Calculated properties

We ran rev-vdW-DF2 on the transition state for diffusion of H into the Mo(111) surface (1.9 H atoms/nm², between its most stable site on the surface and that up to 2.15 Å deep) (remark: run without spin, though it may be magnetic) and found that its z(H) − z(top atoms of clean surface) is -1.59 Å, its H–Mo nearest-neighbour distance is 1.77 Å and its AIM atomic charge q_H is -0.44 e.

We ran rev-vdW-DF2 on H in a subsurface interstitial site below the Al-terminated (110) face of TiAl in the γ phase (indices of the four-atom cell, the most weakly bound atom of an adsorbed layer of 10.2 H atoms/nm² (7 per cell), with the others left on the surface, most stable site up to 2.15 Å deep) and found that its z(H) − z(top atoms of clean surface) is -2.75 Å, its H–Ti nearest-neighbour distance is 1.97 Å, its H–Al nearest-neighbour distance is 2.07 Å, its distance d_H–H to the nearest neighbouring H of the overlayer is 2.73 Å and its AIM atomic charge q_H is -0.89 e.

When H in place of one Ni atom in the top plane of the ferromagnetic Ni(100) surface (H sits at the side of the vacancy, whose formation is included) is calculated with rev-vdW-DF2, the z(H) − z(top atoms of clean surface) is 0.61 Å, the H offset from the lattice site is 2.08 Å, the H–Ni nearest-neighbour distance is 1.66 Å, the AIM atomic charge q_H is -0.24 e, the Δm of the slab is -1.0 Bohr magnetons and the largest atomic displacement in the host lattice is 0.05 Å.

When H in place of one Mo atom 4.6 Å below the Mo/Si-terminated tetragonal MoSi2(110) surface (H sits at the side of the vacancy, whose formation is included) is calculated with rev-vdW-DF2, the z(H) − z(top atoms of clean surface) is -3.51 Å, the H offset from the lattice site is 1.45 Å, the H–Mo nearest-neighbour distance is 1.79 Å, the H–Si nearest-neighbour distance is 1.85 Å, the AIM atomic charge q_H is -0.39 e and the largest atomic displacement in the host lattice is 0.12 Å.

When the H penetration TS at NiAl(100) (Al-terminated) (hydrogen coverage 1.5 nm⁻², connecting the most favorable sites on the surface and at most 2.15 Å beneath it) is calculated with rev-vdW-DF2, the z(H) − z(top atoms of clean surface) is -0.79 Å, the H–Ni nearest-neighbour distance is 1.61 Å, the H–Al nearest-neighbour distance is 1.87 Å and the AIM atomic charge q_H is -0.69 e.

When the transition state for diffusion of H into the N-terminated ε-TaN(10-11) surface (H coverage 9.5 nm⁻² (8 per cell), least strongly bound atom between its lowest-energy surface and subsurface (depth ≤ 2.15 Å) sites, others stay on the surface) is calculated with rev-vdW-DF2 (remark: the highest saddle may be that of a move along the surface; the saddle leads to a state with another adatom moved), the z(H) − z(top atoms of clean surface) is 0.08 Å, the H–N nearest-neighbour distance is 1.32 Å, the H–Ta nearest-neighbour distance is 1.94 Å, the distance d_H–H to the nearest neighbouring H of the overlayer is 2.75 Å and the AIM atomic charge q_H is 0.05 e.

We ran rev-vdW-DF2 on interstitial hydrogen just below the silicon-terminated (021) surface of ZrSi2 (axes c < a < b, the most weakly bound atom of an adsorbed layer of 9.8 H atoms/nm² (6 per cell), with the others left on the surface, most stable site 2.58 to 5.16 Å deep) and found that its z(H) − z(top atoms of clean surface) is -5.03 Å, its H–Si nearest-neighbour distance is 1.64 Å, its H–Zr nearest-neighbour distance is 2.03 Å, its distance d_H–H to the nearest neighbouring H of the overlayer is 6.42 Å and its AIM atomic charge q_H is -0.63 e.

We ran rev-vdW-DF2 on a single hydrogen atom substituted into the copper lattice 1.2 Å beneath the (110) face (H at the vacancy edge, cost of creating the vacancy included) (remark: metastable, as a structure with a displaced host atom lies lower) and found that its z(H) − z(top atoms of clean surface) is 0.30 Å, its H offset from the lattice site is 2.10 Å, its H–Cu nearest-neighbour distance is 1.74 Å, its AIM atomic charge q_H is -0.25 e and its largest atomic displacement in the host lattice is 0.18 Å.

We ran rev-vdW-DF2 on a single hydrogen atom substituted into the niobium lattice 2.2 Å beneath the (110) face (H at the vacancy edge, cost of creating the vacancy included) (remark: metastable, as a structure with a displaced host atom lies over 1 eV lower) and found that its z(H) − z(top atoms of clean surface) is -3.34 Å, its H offset from the lattice site is 1.42 Å, its H–Nb nearest-neighbour distance is 1.95 Å, its AIM atomic charge q_H is -0.53 e and its largest atomic displacement in the host lattice is 0.31 Å.